Calculated properties

When SrLaAuS3 (Cmcm) is calculated with r²SCAN+SOC, the volume is 24.7 Å³ per atom.

We ran HISS on SrTiSi2O7 (Cmcm, no. 63) ([001] axis strained uniaxially by +1.5%) and found that its volume is 12.5 Å³ per atom.

When NaBaCaAgBr6 (R3, no. 146) is calculated with rev-vdW-DF2, the volume is 33.1 Å³ per atom.

We ran HSE06 on CaAuCuGe2 (I-4m2, no. 119) and found that its volume is 19.1 Å³ per atom.

We ran PET-MAD-S 1.6+D3(BJ) (machine-learned potential) on SnPtS2Se2 (C2/m, no. 12) ([001] axis strained uniaxially by -0.8%) and found that its volume is 22.8 Å³ per atom.

We ran PET-MAD-S 1.6+D3(BJ) (machine-learned potential) on CsClF6 (R-3m, no. 166) ([11-20] axis strained uniaxially by -1%) and found that its volume is 17.0 Å³ per atom.

When LuInV2O8 (I-4m2) is calculated with B3LYP+SOC, the volume is 12.8 Å³ per atom.

When CdTi5 (P-6m2, no. 187) (P = 10 GPa) is calculated with HSE06, the volume is 16.5 Å³ per atom.

When InGaAlN3 (P3m1, no. 156) ([0001] axis strained uniaxially by +2%) is calculated with r²SCAN, the volume is 12.6 Å³ per atom.

We ran GGA-PBEsol on SnSi2 (I-4m2, no. 119) and found that its volume is 24.4 Å³ per atom.

When Cu2ZnSnSe3Te (Cm, no. 8) is calculated with HSE06, the volume is 24.8 Å³ per atom.

When TeBr3 (Cm) (at 2 GPa) is calculated with rVV10, the volume is 30.8 Å³ per atom.